Relaxed structures from a DFT study of the etch step Br2(g) → Br (on 1 Ge) + Br (on 1 O) (Br2 breaking its Br-Br bond) on bare rutile GeO2(110)

They can include metastable forms, forms that only their symmetry keeps from distorting, and reference structures, such as a clean host or a free molecule. Many lattices were held, and may come from another functional. Learned potentials proposed many of the starting structures, and made any amorphous part.

A slab (2 Br, 48 Ge and 96 O atoms), relaxed in r2SCAN+rVV10 with the first 72 atoms held:
146
Lattice="10.6193 0 0 3.3333 10.0826 0 0 0 27.5" pbc="T T F"
O 6.471 0.84 6
O 8.796 2.521 6
O 11.121 4.201 6
O 2.828 5.881 6
O 5.153 7.562 6
O 7.478 9.242 6
Ge 5.308 0 7.066
Ge 7.633 1.681 7.066
Ge 9.959 3.361 7.066
Ge 12.284 5.041 7.066
Ge 3.99 6.722 7.066
Ge 6.316 8.402 7.066
O 8.778 0.096 7.162
O 4.163 1.584 7.163
O 11.103 1.776 7.162
O 6.489 3.264 7.163
O 2.809 3.457 7.162
O 8.814 4.944 7.163
O 5.135 5.137 7.162
O 11.139 6.625 7.163
O 7.46 6.818 7.162
O 2.846 8.305 7.163
O 9.786 8.498 7.162
O 5.171 9.986 7.163
Ge 10.618 0 7.459
Ge 2.324 1.68 7.459
Ge 4.649 3.361 7.459
Ge 6.975 5.041 7.459
Ge 9.3 6.722 7.459
Ge 11.626 8.402 7.459
O 6.47 0.84 8.44
O 8.796 2.52 8.44
O 11.121 4.2 8.44
O 2.827 5.881 8.44
O 5.153 7.561 8.44
O 7.478 9.242 8.44
O 10.617 0 9.256
O 2.323 1.68 9.256
O 4.649 3.361 9.256
O 6.974 5.041 9.256
O 9.299 6.722 9.256
O 11.625 8.402 9.256
Ge 6.47 0.84 10.282
Ge 8.795 2.52 10.282
Ge 11.121 4.2 10.282
Ge 2.827 5.881 10.282
Ge 5.152 7.561 10.282
Ge 7.478 9.242 10.282
O 8.347 0.692 10.391
O 4.593 0.988 10.39
O 10.672 2.372 10.391
O 6.918 2.668 10.39
O 2.378 4.053 10.391
O 9.244 4.349 10.39
O 4.704 5.733 10.391
O 11.569 6.029 10.39
O 7.029 7.413 10.391
O 3.275 7.71 10.39
O 9.355 9.094 10.391
O 5.601 9.39 10.39
Ge 1.161 0.84 10.512
Ge 3.486 2.52 10.512
Ge 5.811 4.201 10.512
Ge 8.137 5.881 10.512
Ge 10.462 7.562 10.512
Ge 12.788 9.242 10.512
O 10.617 -0.001 11.677
O 2.323 1.68 11.677
O 4.649 3.36 11.677
O 6.974 5.041 11.677
O 9.3 6.721 11.677
O 11.625 8.402 11.677
O 6.471 0.855 12.249
O 11.106 4.205 12.249
O 2.822 5.889 12.245
O 5.146 7.57 12.249
O 7.472 9.249 12.246
O 8.789 2.53 12.261
Ge 5.309 0.004 13.404
Ge 7.639 1.688 13.439
Ge 9.948 3.357 13.439
Ge 12.279 5.04 13.404
Ge 3.986 6.725 13.415
Ge 6.313 8.406 13.415
O 8.739 0.149 13.527
O 4.196 1.535 13.546
O 11.065 1.829 13.527
O 2.769 3.511 13.514
O 5.093 5.194 13.518
O 11.175 6.578 13.546
O 7.419 6.875 13.518
O 2.88 8.258 13.549
O 9.747 8.553 13.514
O 5.205 9.937 13.549
Ge 10.611 0.007 13.647
Ge 2.318 1.686 13.645
O 6.521 3.22 13.557
Ge 4.642 3.366 13.638
O 8.845 4.899 13.557
Ge 6.968 5.049 13.639
Ge 9.296 6.729 13.638
Ge 11.621 8.408 13.644
O 6.47 0.817 14.663
O 8.807 2.504 14.712
O 11.143 4.193 14.663
O 2.833 5.876 14.67
O 5.155 7.557 14.674
O 7.481 9.235 14.67
O 10.597 0.028 15.495
O 2.301 1.707 15.493
O 4.604 3.399 15.48
O 6.936 5.094 15.488
O 9.276 6.776 15.48
O 11.607 8.431 15.494
Ge 6.453 0.848 16.456
Ge 11.119 4.219 16.456
Ge 2.824 5.893 16.468
Ge 5.142 7.576 16.47
Ge 7.468 9.248 16.468
O 6.897 2.637 16.625
Ge 8.769 2.557 16.563
O 9.281 4.36 16.624
O 4.614 0.949 16.742
O 11.6 5.998 16.742
O 8.274 0.763 16.815
O 10.628 2.464 16.815
O 2.336 4.124 16.79
Ge 5.791 4.2 16.822
O 4.669 5.799 16.802
Ge 8.145 5.901 16.822
O 6.978 7.467 16.801
O 3.303 7.669 16.753
O 9.301 9.157 16.79
O 5.631 9.351 16.753
Ge 1.145 0.865 16.865
Ge 3.472 2.532 16.868
Ge 10.456 7.579 16.868
Ge 12.769 9.265 16.865
O 10.617 0 17.933
O 2.321 1.682 17.943
O 4.655 3.364 17.929
O 7.021 4.976 17.919
O 9.295 6.717 17.929
O 11.624 8.405 17.943
Br 8.315 3.191 19.3
Br 9.467 1.608 20.547

A slab (2 Br, 48 Ge and 96 O atoms), relaxed in r2SCAN+rVV10 with the first 72 atoms held:
146
Lattice="10.6193 0 0 3.3333 10.0826 0 0 0 27.5" pbc="T T F"
O 6.471 0.84 6
O 8.796 2.521 6
O 11.121 4.201 6
O 2.828 5.881 6
O 5.153 7.562 6
O 7.478 9.242 6
Ge 5.308 0 7.066
Ge 7.633 1.681 7.066
Ge 9.959 3.361 7.066
Ge 12.284 5.041 7.066
Ge 3.99 6.722 7.066
Ge 6.316 8.402 7.066
O 8.778 0.096 7.162
O 4.163 1.584 7.163
O 11.103 1.776 7.162
O 6.489 3.264 7.163
O 2.809 3.457 7.162
O 8.814 4.944 7.163
O 5.135 5.137 7.162
O 11.139 6.625 7.163
O 7.46 6.818 7.162
O 2.846 8.305 7.163
O 9.786 8.498 7.162
O 5.171 9.986 7.163
Ge 10.618 0 7.459
Ge 2.324 1.68 7.459
Ge 4.649 3.361 7.459
Ge 6.975 5.041 7.459
Ge 9.3 6.722 7.459
Ge 11.626 8.402 7.459
O 6.47 0.84 8.44
O 8.796 2.52 8.44
O 11.121 4.2 8.44
O 2.827 5.881 8.44
O 5.153 7.561 8.44
O 7.478 9.242 8.44
O 10.617 0 9.256
O 2.323 1.68 9.256
O 4.649 3.361 9.256
O 6.974 5.041 9.256
O 9.299 6.722 9.256
O 11.625 8.402 9.256
Ge 6.47 0.84 10.282
Ge 8.795 2.52 10.282
Ge 11.121 4.2 10.282
Ge 2.827 5.881 10.282
Ge 5.152 7.561 10.282
Ge 7.478 9.242 10.282
O 8.347 0.692 10.391
O 4.593 0.988 10.39
O 10.672 2.372 10.391
O 6.918 2.668 10.39
O 2.378 4.053 10.391
O 9.244 4.349 10.39
O 4.704 5.733 10.391
O 11.569 6.029 10.39
O 7.029 7.413 10.391
O 3.275 7.71 10.39
O 9.355 9.094 10.391
O 5.601 9.39 10.39
Ge 1.161 0.84 10.512
Ge 3.486 2.52 10.512
Ge 5.811 4.201 10.512
Ge 8.137 5.881 10.512
Ge 10.462 7.562 10.512
Ge 12.788 9.242 10.512
O 10.617 -0.001 11.677
O 2.323 1.68 11.677
O 4.649 3.36 11.677
O 6.974 5.041 11.677
O 9.3 6.721 11.677
O 11.625 8.402 11.677
O 2.821 5.89 12.244
O 5.149 7.567 12.249
O 7.472 9.25 12.244
O 6.497 0.851 12.257
O 8.797 2.517 12.271
O 11.101 4.178 12.257
Ge 5.32 0.009 13.392
Ge 12.271 5.032 13.392
Ge 3.99 6.716 13.415
Ge 6.32 8.4 13.415
O 4.203 1.535 13.524
Ge 7.659 1.706 13.489
Ge 9.925 3.344 13.489
O 2.775 3.51 13.521
O 5.093 5.192 13.53
O 11.172 6.572 13.524
O 7.421 6.875 13.53
O 9.746 8.547 13.521
Ge 10.615 0.002 13.632
O 8.754 0.136 13.562
Ge 2.33 1.684 13.606
O 11.072 1.812 13.562
O 6.516 3.223 13.551
Ge 4.649 3.363 13.644
O 8.844 4.905 13.551
Ge 9.297 6.722 13.644
O 2.889 8.258 13.553
Ge 11.619 8.396 13.607
O 5.202 9.929 13.553
Ge 6.974 5.041 13.651
O 6.455 0.821 14.661
O 11.143 4.21 14.661
O 2.825 5.882 14.666
O 5.155 7.558 14.673
O 7.478 9.245 14.667
O 8.796 2.519 14.757
O 2.369 1.686 15.45
O 4.631 3.379 15.495
O 6.952 5.072 15.493
O 9.287 6.744 15.495
O 11.605 8.36 15.45
O 3.338 10.073 15.547
Ge 6.469 0.831 16.451
Ge 11.13 4.199 16.451
Ge 2.825 5.884 16.463
Ge 5.154 7.559 16.465
Ge 7.476 9.245 16.463
O 8.299 0.677 16.684
Ge 1.233 0.909 16.725
O 10.701 2.413 16.684
O 6.908 2.589 16.699
O 9.323 4.334 16.699
O 3.303 7.689 16.749
Ge 12.699 9.195 16.725
O 5.612 9.358 16.749
O 4.625 0.933 16.767
Ge 8.795 2.52 16.842
O 2.35 4.107 16.771
O 4.653 5.802 16.795
O 11.612 5.982 16.767
O 6.98 7.484 16.796
O 9.312 9.138 16.77
Ge 3.516 2.541 16.877
Ge 5.827 4.183 16.859
Ge 8.149 5.861 16.86
Ge 10.433 7.54 16.877
O 10.586 0.042 17.93
O 2.333 1.667 17.911
O 6.985 5.025 17.927
O 11.635 8.388 17.911
O 4.655 3.379 17.954
O 9.28 6.721 17.954
Br 8.821 2.486 19.187
Br 3.803 9.429 19.541

A slab (2 Br, 48 Ge and 96 O atoms), relaxed in r2SCAN+rVV10 with the first 72 atoms held:
146
Lattice="10.6193 0 0 3.3333 10.0826 0 0 0 27.5" pbc="T T F"
O 6.471 0.84 6
O 8.796 2.521 6
O 11.121 4.201 6
O 2.828 5.881 6
O 5.153 7.562 6
O 7.478 9.242 6
Ge 5.308 0 7.066
Ge 7.633 1.681 7.066
Ge 9.959 3.361 7.066
Ge 12.284 5.041 7.066
Ge 3.99 6.722 7.066
Ge 6.316 8.402 7.066
O 8.778 0.096 7.162
O 4.163 1.584 7.163
O 11.103 1.776 7.162
O 6.489 3.264 7.163
O 2.809 3.457 7.162
O 8.814 4.944 7.163
O 5.135 5.137 7.162
O 11.139 6.625 7.163
O 7.46 6.818 7.162
O 2.846 8.305 7.163
O 9.786 8.498 7.162
O 5.171 9.986 7.163
Ge 10.618 0 7.459
Ge 2.324 1.68 7.459
Ge 4.649 3.361 7.459
Ge 6.975 5.041 7.459
Ge 9.3 6.722 7.459
Ge 11.626 8.402 7.459
O 6.47 0.84 8.44
O 8.796 2.52 8.44
O 11.121 4.2 8.44
O 2.827 5.881 8.44
O 5.153 7.561 8.44
O 7.478 9.242 8.44
O 10.617 0 9.256
O 2.323 1.68 9.256
O 4.649 3.361 9.256
O 6.974 5.041 9.256
O 9.299 6.722 9.256
O 11.625 8.402 9.256
Ge 6.47 0.84 10.282
Ge 8.795 2.52 10.282
Ge 11.121 4.2 10.282
Ge 2.827 5.881 10.282
Ge 5.152 7.561 10.282
Ge 7.478 9.242 10.282
O 8.347 0.692 10.391
O 4.593 0.988 10.39
O 10.672 2.372 10.391
O 6.918 2.668 10.39
O 2.378 4.053 10.391
O 9.244 4.349 10.39
O 4.704 5.733 10.391
O 11.569 6.029 10.39
O 7.029 7.413 10.391
O 3.275 7.71 10.39
O 9.355 9.094 10.391
O 5.601 9.39 10.39
Ge 1.161 0.84 10.512
Ge 3.486 2.52 10.512
Ge 5.811 4.201 10.512
Ge 8.137 5.881 10.512
Ge 10.462 7.562 10.512
Ge 12.788 9.242 10.512
O 10.617 -0.001 11.677
O 2.323 1.68 11.677
O 4.649 3.36 11.677
O 6.974 5.041 11.677
O 9.3 6.721 11.677
O 11.625 8.402 11.677
O 11.12 4.186 12.25
O 2.833 5.875 12.247
O 5.158 7.554 12.25
O 7.483 9.234 12.247
O 6.484 0.837 12.25
O 8.801 2.512 12.261
Ge 5.312 0 13.405
Ge 7.643 1.683 13.438
Ge 9.952 3.352 13.438
Ge 12.283 5.037 13.404
Ge 3.993 6.717 13.415
Ge 6.319 8.397 13.415
O 4.202 1.529 13.517
O 6.526 3.211 13.529
O 2.776 3.506 13.547
O 8.852 4.892 13.529
O 5.1 5.186 13.548
O 11.178 6.57 13.518
O 7.425 6.866 13.548
O 2.887 8.248 13.522
O 9.75 8.546 13.546
O 5.212 9.928 13.522
O 8.746 0.141 13.556
Ge 2.33 1.674 13.637
O 11.07 1.82 13.556
Ge 4.653 3.355 13.645
Ge 6.98 5.034 13.648
Ge 9.304 6.715 13.646
Ge 11.628 8.394 13.638
Ge 3.337 10.073 13.639
O 6.449 0.846 14.664
O 8.785 2.535 14.709
O 11.122 4.223 14.663
O 2.826 5.887 14.672
O 5.152 7.563 14.675
O 7.473 9.245 14.672
O 2.364 1.645 15.48
O 4.668 3.337 15.494
O 6.991 5.017 15.495
O 9.317 6.696 15.495
O 11.646 8.351 15.481
O 3.368 10.032 15.49
Ge 6.471 0.823 16.456
Ge 11.138 4.195 16.455
Ge 2.838 5.876 16.468
Ge 5.164 7.547 16.471
Ge 7.48 9.232 16.469
O 8.309 0.685 16.631
O 10.693 2.407 16.628
Ge 8.821 2.486 16.56
O 2.358 4.094 16.746
O 9.323 9.128 16.748
Ge 1.18 0.843 16.821
O 4.635 0.919 16.79
O 6.963 2.58 16.809
O 9.316 4.279 16.81
O 4.675 5.773 16.758
O 11.623 5.968 16.789
O 7.002 7.455 16.759
O 3.327 7.657 16.8
Ge 12.779 9.224 16.822
O 5.636 9.325 16.801
Ge 3.499 2.511 16.869
Ge 5.827 4.177 16.866
Ge 8.155 5.86 16.867
Ge 10.468 7.547 16.869
O 10.571 0.065 17.921
O 2.316 1.678 17.929
O 4.652 3.358 17.944
O 6.976 5.039 17.934
O 9.303 6.717 17.944
O 11.63 8.407 17.93
Br 9.297 1.846 19.306
Br 8.187 3.448 20.567

A slab (2 Br, 48 Ge and 96 O atoms), relaxed in r2SCAN+rVV10 with the first 72 atoms held:
146
Lattice="10.6193 0 0 3.3333 10.0826 0 0 0 27.5" pbc="T T F"
O 6.471 0.84 6
O 8.796 2.521 6
O 11.121 4.201 6
O 2.828 5.881 6
O 5.153 7.562 6
O 7.478 9.242 6
Ge 5.308 0 7.066
Ge 7.633 1.681 7.066
Ge 9.959 3.361 7.066
Ge 12.284 5.041 7.066
Ge 3.99 6.722 7.066
Ge 6.316 8.402 7.066
O 8.778 0.096 7.162
O 4.163 1.584 7.163
O 11.103 1.776 7.162
O 6.489 3.264 7.163
O 2.809 3.457 7.162
O 8.814 4.944 7.163
O 5.135 5.137 7.162
O 11.139 6.625 7.163
O 7.46 6.818 7.162
O 2.846 8.305 7.163
O 9.786 8.498 7.162
O 5.171 9.986 7.163
Ge 10.618 0 7.459
Ge 2.324 1.68 7.459
Ge 4.649 3.361 7.459
Ge 6.975 5.041 7.459
Ge 9.3 6.722 7.459
Ge 11.626 8.402 7.459
O 6.47 0.84 8.44
O 8.796 2.52 8.44
O 11.121 4.2 8.44
O 2.827 5.881 8.44
O 5.153 7.561 8.44
O 7.478 9.242 8.44
O 10.617 0 9.256
O 2.323 1.68 9.256
O 4.649 3.361 9.256
O 6.974 5.041 9.256
O 9.299 6.722 9.256
O 11.625 8.402 9.256
Ge 6.47 0.84 10.282
Ge 8.795 2.52 10.282
Ge 11.121 4.2 10.282
Ge 2.827 5.881 10.282
Ge 5.152 7.561 10.282
Ge 7.478 9.242 10.282
O 8.347 0.692 10.391
O 4.593 0.988 10.39
O 10.672 2.372 10.391
O 6.918 2.668 10.39
O 2.378 4.053 10.391
O 9.244 4.349 10.39
O 4.704 5.733 10.391
O 11.569 6.029 10.39
O 7.029 7.413 10.391
O 3.275 7.71 10.39
O 9.355 9.094 10.391
O 5.601 9.39 10.39
Ge 1.161 0.84 10.512
Ge 3.486 2.52 10.512
Ge 5.811 4.201 10.512
Ge 8.137 5.881 10.512
Ge 10.462 7.562 10.512
Ge 12.788 9.242 10.512
O 10.617 -0.001 11.677
O 2.323 1.68 11.677
O 4.649 3.36 11.677
O 6.974 5.041 11.677
O 9.3 6.721 11.677
O 11.625 8.402 11.677
O 6.474 0.843 12.249
O 2.824 5.879 12.248
O 5.153 7.562 12.248
O 7.478 9.242 12.248
O 8.799 2.523 12.255
O 11.117 4.198 12.255
Ge 5.31 0 13.409
Ge 7.639 1.683 13.421
Ge 9.959 3.359 13.437
Ge 12.28 5.037 13.419
Ge 3.989 6.72 13.41
Ge 6.316 8.401 13.414
O 8.742 0.145 13.538
O 4.202 1.531 13.534
O 11.068 1.825 13.543
O 6.525 3.213 13.538
O 2.774 3.506 13.537
O 8.85 4.894 13.543
O 5.097 5.189 13.534
O 11.176 6.575 13.538
O 7.423 6.87 13.535
O 2.883 8.251 13.535
O 9.749 8.55 13.534
O 5.21 9.932 13.535
Ge 2.325 1.679 13.645
Ge 4.649 3.36 13.644
Ge 6.974 5.04 13.645
Ge 9.3 6.722 13.644
Ge 11.626 8.401 13.644
Ge 3.332 10.08 13.645
O 6.468 0.836 14.669
O 8.789 2.513 14.687
O 11.131 4.205 14.685
O 2.832 5.882 14.669
O 5.154 7.56 14.672
O 7.48 9.241 14.672
O 2.335 1.672 15.49
O 4.649 3.361 15.492
O 6.964 5.049 15.489
O 9.296 6.734 15.489
O 11.626 8.401 15.492
O 3.336 10.069 15.49
Ge 6.469 0.836 16.461
Ge 8.797 2.519 16.506
Ge 11.124 4.2 16.501
Ge 2.832 5.882 16.461
Ge 5.155 7.561 16.468
Ge 7.479 9.24 16.468
O 10.645 2.414 16.708
O 9.277 4.306 16.706
O 8.303 0.733 16.769
O 4.631 0.934 16.773
O 6.946 2.61 16.766
O 2.354 4.108 16.768
O 4.67 5.785 16.774
O 11.616 5.985 16.765
O 6.994 7.464 16.774
O 3.316 7.658 16.773
O 9.317 9.144 16.775
O 5.64 9.337 16.773
Ge 1.161 0.841 16.854
Ge 3.489 2.52 16.862
Ge 5.812 4.199 16.861
Ge 8.14 5.878 16.853
Ge 10.465 7.561 16.862
Ge 12.789 9.241 16.863
O 10.617 0.005 17.934
O 2.32 1.682 17.934
O 4.651 3.359 17.942
O 6.982 5.036 17.933
O 9.304 6.714 17.934
O 11.628 8.4 17.942
Br 9.021 2.684 19.556
Br 10.874 4.022 19.577
